First-principles data

| compound | space group | case | functional | remark | lowest Γ-point phonon frequency excluding acoustic modes (imaginary reported as negative) [1/cm] |
|---|---|---|---|---|---|
| HfV2Ga4 | I4/mmm | - | DFT-PBEsol | - | 99.36 |
| Ba2Sn3O8 | C2/m | +1.5% biaxial strain in the (001) plane, other dimensions held | DFT-HSE06 | - | 95.94 |
| NaLaVO4 | P4/nmm | - | DFT-PBEsol | not the ground state | 69.87 |
| Hf3TaO | #221 | +4.5% uniaxial strain along [110], other dimensions held | PET-OMat-S (machine-learned potential) | - | 84.52 |
| 4H-Ag | #194 | -2.4% uniaxial strain along [11-20] | DFT-r2SCAN | - | 45.84 |
| ordered Sr0.5Ca0.5F2 | #141 | - | DFT-r2SCAN | - | 119.1 |
| Mn2IrB2 | Cmmm | - | DFT-PBEsol | - | 129.1 |
| VTi2Se6 | R-3 | - | rVV10 | - | 99.90 |
| Ba2HgTe2F2 | #115 | - | PBE0 | - | 39.08 |
| ordered PtS1.5Se0.5 | #6 | on the lattice of Sn2S3Se | r2SCAN+rVV10 | - | 99.20 |
| FeGa | #63 | - | DFT-PBEsol | not the ground state | 67.73 |
| NaBiHf2O6 | #44 | +2% uniaxial strain along [001], other dimensions held | DFT-PBEsol | - | -26.57 |